First-principles data

| Crystal | Space group | Case | Theory | Remark | Result | experiment |
|---|---|---|---|---|---|---|
| orthorhombic MgSiN2 | Pna21 | As substituting for Si, 1 in 8 | M06-SX | - | computed largest spacing between adjacent energy levels near the Fermi level 2.849 eV; computed energy gap between occupied and unoccupied states 1.663 eV; net spin magnetic moment per cell 1 μ_B; highest spin moment of any atom 0.274 μ_B | undoped MgSiN2 (Pna21): band gap 5.6 eV (X-ray emission and absorption) |
| Au7In6Sn2 | R3 | point defect Ga_In (11-fold site), 1 out of 12 | r²SCAN | - | energy of substitution -0.04 eV | - |
| AlB2-type ScB2 | P6/mmm | Zn substituting for Sc, 1 in 8 | r²SCAN | - | unit-cell parameter a 3.122 Å; c lattice constant 3.526 Å; average nearest-neighbor distance at the 12-coordinate dopant site 2.541 Å; relative change in volume per atom -1.313 % | - |
| MoMn2B4 | Immm | point defect V_B⁰ (9-fold site), simulation box of 35 atoms | r²SCAN | - | DOS near EF (about ±0.4 eV) 0.307 states/eV per atom; spin polarisation of the electronic states near the Fermi level -17.54 %; net spin magnetic moment per cell 22.77 μ_B; highest spin moment of any atom 2.677 μ_B | - |
| V3Ru4Zn | R-3m | (11-20) surface, 6.3 Å film | PBEsol | - | computed band gap 0.00 eV | - |
| Ta3TiSi4 | Cmc21 | - | HSE12s+SOC | - | DOS near EF (about ±0.4 eV) 0.402 states/eV per atom; ΔH_mix relative to TiSi (Pnma) and TaSi (Pnma) -16.42 meV per atom | - |
| YPdAs(11-20) | P63mc | film 6.4 angstroms in thickness | r²SCAN | - | computed Eg^dir 0.234 eV | - |
| InGa5Al2N8 | P-4m2 | - | HSE06 | - | unit-cell parameter a 6.401 Å; c lattice constant 4.519 Å | - |
| AlB2P2As(1 0 0) | I-4m2 | film 3.4 angstroms in thickness | r²SCAN | - | computed band gap 1.36 eV | - |
| NaLiBe2P2 | P-3m1 | - | PBEsol | - | elastic stiffness c13 15.43 GPa; elastic stiffness c33 53.16 GPa; elastic stiffness c44 24.65 GPa; Poisson's ratio (Voigt–Reuss–Hill average) 0.191; aggregate compressional wave velocity VP 7.473 km s⁻¹; speed of sound (shear waves, polycrystal) 4.616 km s⁻¹ | - |
| IrAlO4 | Cmmm | - | PBEsol | - | B0 241 GPa | - |
| InAlAsSb | Pmmn | (100) surface, 17.5 Å film | LDA | doubtful: it includes the strain energy of another functional's geometry | E_surf 0.54 J m-2 | - |